| Formula | Symmetry | Case | Theory | Result | lab value |
|---|---|---|---|---|---|
| TlAsSe2 | P21, monoclinic | - | DFT (r2SCAN) | D<sub>calc</sub> 5.97 g/cc; E<sub>hull</sub> (compound itself excluded from the hull) 35 meV atom⁻¹; E<sub>coh</sub> 2.77 eV atom⁻¹ | - |
| BAs:Be ([Be] = 10^19.67 cm⁻³, growth temperature 725 °C, anion share 0.6) | - | - | VASP (PBEsol) | base-10 logarithm of the hole concentration per cm³ 19.67; thermal ionisation energy of the acceptor 0.0454 eV; chemical potential excess over saturation 0.0721 eV | - |
| (1 0 1)-oriented Ba<sub>2</sub>Bi<sub>3</sub> surface | Immm, #71 | - | DFT (PBE) | surface energy per unit area 0.37 J/m² | - |
| LaIr<sub>3</sub>B<sub>2</sub> | P6/mmm, #191 | - | DFT (r2SCAN) | D<sub>calc</sub> 14.70 g/cc; E<sub>coh</sub> 6.99 eV atom⁻¹; DOS at E<sub>F</sub> 0.31 per eV per atom | - |
| Al with 1% Y, 200 nm grains and Σ5(310) boundaries | - | - | DFT (PBE) | E<sub>seg</sub> -1.41 eV | - |
| ZnTe, doped with 10^18 cm⁻³ P, grown at 600 °C with anion share 0 | - | - | Our DFT code (r²SCAN) | base-10 logarithm of the hole concentration per cm³ 17.87; thermal ionisation energy of the acceptor 0.0447 eV; log₁₀ of the solubility C<sub>sol</sub> in cm⁻³ 19.77; chemical potential excess over saturation -0.637 eV | - |
| B-doped Ta Σ3(112) grain boundary | - | - | DFT (PBE) | grain boundary energy (GBE) -0.120 J/m²; mean solute segregation energy -0.617 eV per solute; weakest-bound solute segregation energy -0.617 eV; grain-boundary expansion e<sub>GB</sub> 0.320 angstrom | - |
| Rb2Si3B2O10 | I212121 | - | DFT (r2SCAN) | ΔH<sub>f</sub> -2.79 eV atom⁻¹ | - |
| YCu<sub>2</sub>TlP<sub>2</sub> | P-3m1, #164 | - | BEEF-vdW | D<sub>calc</sub> 6.53 g/cc; DOS at E<sub>F</sub> 0.18 per eV per atom | - |
| Pt2AuCd | R-3m | (10-11) surface, another cut | DFT (PBE) | surface energy per unit area 0.82 J/m² | - |
| vanadium (V) | Im-3m, #229 | (1 0 0) surface | DFT (r2SCAN) | E<sub>vac</sub> − E<sub>F</sub> 3.73 eV | V (bcc, Im-3m): work function = 4.3 eV (photoelectric emission) |
| CsCl-type TiRu | - | - | DFT (r2SCAN) | net magnetic moment μ 0.00 Bohr magnetons per atom | - |
| (10-11)-oriented AcIr<sub>3</sub>B<sub>2</sub> surface | P6/mmm, #191 | - | DFT (r2SCAN) | surface energy per unit area 1.18 J/m² | - |
| Yb4AuGa3 | Im-3m | (110) surface | r²SCAN+rVV10 | surface energy per unit area 1.14 J/m² | - |
| Pb<sub>4</sub>Bi<sub>3</sub>Te<sub>9</sub> | R-3m, #166 | - | DFT (r2SCAN) | V/N 35.7 Å3/atom | - |
| MoAlB<sub>4</sub> | P-3m1, #164 | - | DFT (r2SCAN) | D<sub>calc</sub> 5.04 g/cc; E<sub>hull</sub> (compound itself excluded from the hull) 102 meV atom⁻¹; E<sub>coh</sub> 5.82 eV atom⁻¹; DOS at E<sub>F</sub> 0.29 per eV per atom | - |